According to vdW-DF-C09, the (110) surface of Ta3Nb2W5 [P2/m] (9.5 Å film) (remark: doubtful) has a density of states within about 0.2 eV of the Fermi energy of 0.843 states/eV per atom.
At the HSE06 hybrid DFT level, the (010) surface of BaMgF4 [Cmcm] (21.6 Å film) shows a valence band maximum below the vacuum level of 9.71 eV.
At the AM05 level, Mn₃Ni (100) [I4/mmm] (thickness t = 3.5 Å) shows a work function Φ of 3.37 eV.
At the DFT-LDA level, Ta₂WSnS₈ [P1] shows a density of states within about 0.4 eV of the Fermi energy of 0.384 states/eV per atom.
At the r²SCAN+D3(BJ) level, CaThBr₆ [Pmma] (remark: doubtful) shows a me* of 5.19 m_0.
According to PBEsol+DMFT, Cr substituting for Mn in KMnF3 [I4/mcm] (1 in 8) has a largest local d moment surviving at long times in the paramagnet of 4.913 μ_B and a max. instantaneous d moment of 4.921 μ_B.
According to r²SCAN+SOC, D024 TiPd₃ has a density of states within about 0.4 eV of the Fermi energy of 0.454 states/eV per atom.
According to PBEsol+DMFT, the In_Fe defect in hexagonal Fe₃Sn (sublattice concentration 1/18) has a largest local d moment surviving at long times in the paramagnet of 2.089 μ_B and a max. instantaneous d moment of 2.475 μ_B.
According to DFT (PBEsol), the Co_Ni defect (site 3 of 5) in FePtNi₅ [R3m] (Co doping level: 5%) has a density of states within about 0.4 eV of the Fermi energy of 1.282 states/eV per atom, a near-EF spin polarization of -59.75 %, a net spin magnetization integrated over the cell of 25.82 μ_B and a highest spin moment of any atom of 2.622 μ_B.
According to DFT (PBEsol), the Lu_In defect in InBi [P4/nmm] (Lu doping level: 6.25%) has a density of states within about 0.4 eV of the Fermi energy of 0.405 states/eV per atom.
At the r²SCAN+D3(BJ) level, TaPt (110) [P4/nmm] (thickness t = 14.2 Å) shows a work function Φ of 4.80 eV.
According to HSE06 hybrid DFT, the V_Ag (q = 0) defect (site 2 of 2) in Ag₂CuInS₄ [I4̄] (32-site supercell) has a density of states within about 0.4 eV of the Fermi energy of 0.589 states/eV per atom.
At the PET-OMat-S (machine-learned potential) level, Zr6TiVN2 [Cm] shows an E_form of -0.64 eV atom⁻¹.
At the r²SCAN+rVV10 level, a neutral Ti vacancy (10-fold site) in Ti3Te2 [I4/mmm] (45-atom cell, Ti-rich) shows a formation energy E_f of 2.48 eV.
At the DD-r²SCANH level, the Se_Br defect in CsO₃Br [R3m] (sublattice concentration 1/9) shows a calculated HOMO-LUMO energy gap ΔEHL of 4.777 eV, a net spin magnetization integrated over the cell of 1 μ_B and a highest spin moment of any atom of 0.214 μ_B.
At the r²SCAN+D3(BJ)-ATM level, FrCdI₃ (001) [C2/m] (thickness t = 12.2 Å) shows a valence band maximum below the vacuum level of 6.05 eV.
At the HSE06 hybrid DFT level, CsHS₂O₇ (001) [P1̄] (thickness t = 8.6 Å) shows a calculated smallest direct gap of 6.945 eV.
At the SevenNet-l3i5 (machine-learned potential) level, the (100) surface of Ag2In3 [C2/m] (9.0 Å film) shows a surface energy of 0.26 J/m^2.
According to DFT (PBEsol), Cu₈Si (100) [I4/mmm] (thickness t = 7.5 Å) has a density of states within about 0.2 eV of the Fermi energy of 0.362 states/eV per atom.
At the r²SCAN+rVV10 level, a free-standing 2D crystal of Mn₂Ga₂Se₅ [P3̄m1] (1L) (remark: not the ground state) shows a net magnetic moment μ of 1.11 μB per atom.
According to DFT (PBEsol), Mg₂Mo₄NiRh₅ [I4/mmm] has a volume per atom of 14.2 Å3/atom.
According to WC, the Cuᵢ (q = 0) defect in Ca₆Au₅Cu [Cmmm] (36-site supercell) has a density of states within about 0.4 eV of the Fermi energy of 0.612 states/eV per atom.
According to DFT-LDA, Cs₂KI₃ (101̄0) [P3̄m1] (thickness t = 13.6 Å) has an electron affinity (EA) of 2.14 eV.
At the r²SCAN+D3(BJ) level, SrCa₃S₂Cl₄ [Pm] shows a calculated density of 2.589 g/cm^3, an avg. NN distance rNN of 2.765 angstrom, a lattice constant a of 7.126 angstrom, a lattice parameter b of 4.106 angstrom, a unit cell dimension c of 9.385 angstrom and a conventional-cell β of 104.9 degrees.
At the DFT (PBEsol) level, Al (110) [I4/mmm] (thickness t = 16.0 Å) (remark: doubtful: the k-mesh, or the interpolation on it, may be too coarse) shows an avg. NN distance rNN of 2.823 angstrom and a min. internuclear distance of 2.794 angstrom.
At the TASK level, scheelite CeNbO₄ (001) (thickness t = 11.2 Å) shows an electron affinity (EA) of 2.72 eV.
At the DFT-LDA level, Co (0001) [P6/mmm] (thickness t = 8.0 Å) shows a work function Φ of 4.52 eV. Experimentally, Co (P63/mmc) has a work function of 5.2 eV (single crystal, (0001) face, angle-resolved photoemission).
According to TM, a neutral Ga-on-Al antisite (next to 2 As and 2 P) in Ga2Al2P3As [Pm] (32-atom cell) has a calculated largest energy gap near the Fermi level of 1.387 eV and a calculated HOMO-LUMO energy gap ΔEHL of 1.387 eV.
According to DFT-LDA, CdIn₁₁Al₁₂N₂₄ [Amm2] (remark: doubtful: the moment doesn't fit the electron count, so bands are partly filled on this k-mesh) has a highest spin moment of any atom of 0.112 μ_B.
At the DFT-LDA level, InAl₃P₃As (010) [Cm] (thickness t = 6.0 Å) shows a valence band maximum below the vacuum level of 5.57 eV.
According to DFT-LDA, a free-standing 2D crystal of VPtS₄ [C2/m] (1L) has a density of states within about 0.2 eV of the Fermi energy of 0.447 states/eV per atom, a near-EF spin polarization of 7.28 % and a highest spin moment of any atom of 0.715 μ_B.
According to DFT (PBEsol), the Na_Ca defect in a sheet of CaTlBr₃ (sublattice concentration 1/6) (remark: doubtful) has a valence band maximum below the vacuum level of 6.05 eV.